Simulation summary

Formula & System & Theory & Remark & Result \\
\hline
pristine Cu(111) & reaction Ru(EtCp)(dmpd) → C14H19Ru* + H* (by C-H scission; Ru(EtCp)(dmpd) = (2,4-dimethylpentadienyl)(ethylcyclopentadienyl)ruthenium) at a full inhibitor layer of 3-hexyne (bound by hexyne → C6H9* + ½ H2; 2.7 per nm²), less one molecule per cell,, 1.48 nm² cell, gas at 10 Pa & transition-state theory on optB88-vdW//r2SCAN+rVV10 & not checked against measurements; an unconfirmed saddle; assumes that the H is carried off; the inhibitors move aside, over an unknown barrier; with estimated vibrations & log10 of the net rate per site in s⁻¹, ignoring competing reactions (150 °C) -7.9; log10 of the net rate per site in s⁻¹, ignoring competing reactions (250 °C) -6.6; log10 of the net rate per site in s⁻¹, ignoring competing reactions (350 °C) -5.7 \\
pristine Ru(0001) & reaction HfCl4 → HfCl3* + Cl* at a full inhibitor layer of 1,2-ethanedithiol (bound by ethanedithiol → C2H5S2* + ½ H2; 3.2 per nm²), less one molecule per cell,, 1.57 nm² cell, gas at 10 Pa & transition-state theory on optB88-vdW//r2SCAN+rVV10 & not checked against measurements; from a constrained structure, not a true saddle; the product can fall back, so it assumes a further step that takes 1 s; with estimated vibrations & log10 of the net rate per site in s⁻¹, ignoring competing reactions (150 °C) 1.6; log10 of the net rate per site in s⁻¹, ignoring competing reactions (250 °C) 1.4; log10 of the net rate per site in s⁻¹, ignoring competing reactions (350 °C) 1.2 \\
OH-terminated amorphous SiO$_{2}$ (4.1 OH nm⁻²) & reaction O-[C3H9Si]* + Mn(iPr-amd)2 → O-Mn(iPr-amd)* + [C3H9Si]iPr-amd (Mn(iPr-amd)2 = bis(N,N'-diisopropylacetamidinato)manganese) at a full inhibitor layer of (dimethylamino)trimethylsilane (bound by SiMe3(NMe2) + H* → SiC3H9* + C2H7N; 2.8 per nm²), less one molecule per cell,, 1.45 nm² cell, gas at 10 Pa & transition-state theory on r2SCAN+rVV10 & not checked against measurements; a higher saddle may lie on the way; an unconfirmed saddle; crowded by its periodic images; one patch of a glass that a learned potential made; the slab has a lower form; with estimated vibrations & log10 of the prefactor of the reaction from the adsorbed state in s⁻¹ (250 °C) 10.3; log10 of the rate constant of the reaction from the adsorbed state in s⁻¹ (250 °C) -18.1 \\
pristine W(110) & reaction C6H9* + H2O → BuCCH + OH* at a full inhibitor layer of 1-hexyne (bound by BuCCH → C6H9* + ½ H2; 5.4 per nm²), 1.48 nm² cell, gas at 10 Pa & transition-state theory on optB88-vdW//r2SCAN+rVV10 & r2SCAN+rVV10 missed its lab check on layers' densities and losses; the loss may only thin the layer; with estimated vibrations & log10 of the net rate per site in s⁻¹, ignoring competing reactions (150 °C) -28.0; log10 of the net rate per site in s⁻¹, ignoring competing reactions (250 °C) -18.8; log10 of the net rate per site in s⁻¹, ignoring competing reactions (350 °C) -13.7; log10 of the net rate per site in s⁻¹, ignoring competing reactions (450 °C) -10.8 \\
OH-terminated amorphous HfO$_{2}$ (6.7 OH nm⁻²) & reaction O-H* + HfCp(OMe)3 → O-Hf(C5H5)(OMe)2* + MeOH (HfCp(OMe)3 = (cyclopentadienyl)trimethoxohafnium) at a full inhibitor layer of aniline (bound by aniline + OH* → C6H6N* + H2O; 4.2 per nm²), 1.19 nm² cell, gas at 10 Pa & transition-state theory on optB88-vdW//r2SCAN+rVV10 & not checked against measurements; a surface atom is drawn up, over an unknown barrier; an unconfirmed saddle; one patch of a glass that a learned potential made; with estimated vibrations & log10 of the net rate per site in s⁻¹, ignoring competing reactions (150 °C) -21.8; log10 of the net rate per site in s⁻¹, ignoring competing reactions (250 °C) -19.0; log10 of the net rate per site in s⁻¹, ignoring competing reactions (350 °C) -17.1 \\
clean TiN(100) surface & reaction Ru(tmm)(CO)3 → Ru(tmm)(CO)2* + CO* (Ru(tmm)(CO)3 = tricarbonyl(trimethylenemethane)ruthenium) at a full inhibitor layer of acetone (bound by acetone → C3H5O* + ½ H2; 3.4 per nm²), 1.78 nm² cell & r2SCAN+rVV10 & not checked against measurements; from a constrained structure, not a true saddle; its electronic state is in doubt & activation barrier (from the adsorbed state) 1.50 eV \\